Computed values

m-hafnium oxide, Rh in an interstitial position, charge 0, spin 1/2, about C1 symmetry, nucleus: Hf with 7 O at 2.13 to 2.26 Å and 1 Rh at 2.46 Å, 2.46 Å from the atom with the most spin by DD-PBE0 on HSE06 geometries (remark: hardly checked against measurements for such a metal; this charge is never the stable one; the isotropic part lacks core polarization) => isotropic hyperfine coupling constant of ¹⁷⁷Hf -16.0 MHz, ¹⁷⁷Hf anisotropic hyperfine parameter b (A∥ = a + 2b) -1.08 MHz